| Formula | System | Functional | Remark | Result |
|---|---|---|---|---|
| silicon nitride Si-N scission by OH⁻ with N(CH3)4⁺ (aqueous, cluster model Si(NH2)(OH)2-N(SiH3)2) | 3 extra explicit H2O, [preassociated etchant] = 1 M, associative mechanism | r2SCAN-D4/SMD//B3LYP-D4 | this method missed its lab check; in ωB97M-V/SMD it lies below a neighboring minimum, so is no barrier from that side | ΔG‡ for H transfer via TS3 measured from the separated reactants at 25 °C -7.1 kJ/mol |
| aqueous cleavage of the Si-H bond of SiF3-H by HF2⁻ with NH4⁺ | 3 extra explicit H2O, [preassociated etchant] = 1 M, associative mechanism | ωB97M-V/SMD//B3LYP-D4 | this method missed its lab check; in ωB97M-V/SMD it lies below a neighboring minimum, so is no barrier from that side | Gibbs free energy of TS3 (Si-O bond cleavage and H transfer) relative to the separated reactants at 25 °C -8.4 kJ/mol |